First-principles data

PBEsol gives MnIn12 in Im-3, cubic (at a pressure of 3 GPa) an electronic density of states near the Fermi level (within about 0.4 eV) of 0.503 states/eV per atom, a spin polarization near the Fermi level of -17.66 % and a largest local magnetic moment (spin contribution) of 3.242 μ_B.

r2SCAN predicts that Pd5AuAgIn5 in Cm, monoclinic ((100)-plane biaxial strain: +1%) has a longest center-to-vertex distance in the Pd coordination polyhedron of 2.923 Å and an out-of-plane strain normal to (100) of -0.864 %.

r2SCAN gives ZrCuAl in P-62m, hexagonal a formation energy from the elements of -0.48 eV/atom.

rVV10 predicts that Pd2BiTe in P-6m2, hexagonal has a volume per atom of 23.3 Å³/atom.

r2SCAN+rVV10 gives Si9C7 in P3m1, trigonal (at a pressure of 4 GPa) a ΔV/V_0 of -4.052 %.

HSE06 predicts that Au8Zn2Sn in C2/m, monoclinic has an electronic density of states near the Fermi level (within about 0.4 eV) of 0.232 states/eV per atom.

r2SCAN predicts that TiHf2TaSi4 in Pmmm, orthorhombic has an a-axis lattice constant of 3.721 Å, a unit-cell parameter b of 4.623 Å, a c-axis lattice parameter of 7.537 Å, a density of 8.941 g/cm^3, a mean NN distance of 2.622 Å and a shortest bond length from Hf to its first coordination sphere of 2.689 Å.

PET-OMat-S (machine-learned potential) predicts that ZrNi2As2 in I4/mmm, tetragonal has a volume per atom of 15.1 Å³/atom.

PBEsol+U gives CuWO3F2 in P21/m (at 16 GPa) a largest local magnetic moment (spin contribution) of 0.751 μ_B.

GAM gives Ni7Sb in Fm-3m, cubic (remark: doubtful: it includes the strain energy of another functional's geometry) a formation energy from the elements of -0.12 eV/atom.

optB88-vdW gives Ni5Au2Sn in I4/mmm, tetragonal (remark: doubtful: it includes the strain energy of another functional's geometry) a formation energy from the elements of -0.03 eV/atom.

r2SCAN gives Hf3Ti3GeSi2 in P-62m a compression modulus of 149 GPa.

LDA (VWN) predicts that Ca2SnBiO6 in R3 has an electronic density of states near the Fermi level (within about 0.2 eV) of 0.275 states/eV per atom.

GW (G0W0 from HSE06) gives La2TaNbO8 in C2, monoclinic (under biaxial strain of +1.6% in the (100) plane, other dimensions fixed) a calculated lowest direct band-gap energy E_dir of 6.147 eV.

PBEsol predicts that Cr3B2 in P4/mbm, tetragonal has an a-axis lattice constant of 5.523 Å, a c-axis lattice parameter of 2.849 Å, a density of 6.787 g/cm^3 and a mean NN distance of 2.035 Å. When Cr3B2 (phase not stated) is measured, the density is 6.13 g/cm³ (pycnometry).

PBEsol gives SnPt3Te8 in P2/m, monoclinic (remark: doubtful: it relaxed to a cell whose proportions differ from the given one's by over 8%) an electronic density of states near the Fermi level (within about 0.4 eV) of 0.387 states/eV per atom.

r2SCAN predicts that SrSbAsO6 in P312 has a calculated lowest direct band-gap energy E_dir of 4.034 eV.

MACE-MPA-0 (machine-learned potential) gives Ta2Cr3C2N3 in P3m1, trigonal a lowest zone-center optical phonon frequency (negative if imaginary) of 55.77 cm-1.

SevenNet-l3i5 (machine-learned potential) predicts that Ag6Si in R-3m, rhombohedral has a lowest zone-center optical phonon frequency (negative if imaginary) of 29.49 cm-1.

r2SCAN predicts that Co5Al4Pb in P4/mmm (remark: doubtful) has a formation energy from the elements of -0.23 eV/atom.

r2SCAN+D3(BJ)-ATM predicts that cesium hexaiodotitanate double perovskite has a volume per atom of 42.2 Å³/atom.

revTPSS gives Mg3Hg2S4Se in I-4m2, tetragonal a calculated lowest direct band-gap energy E_dir of 0.878 eV.

HISS predicts that 2H-niobium(IV) selenide in P63/mmc, hexagonal (uniaxial ε_[11-20] = +2%, ε_⊥ = 0) has a calculated bandgap of 0.00 eV. Measurements on unstrained NbSe2 (P63/mmc) find a band gap of 0 eV (a metal, no gap).

HSE06+D3 gives CF2OS in P21/c, monoclinic ((010)-plane biaxial strain: -0.75%) a calculated lowest direct band-gap energy E_dir of 4.992 eV.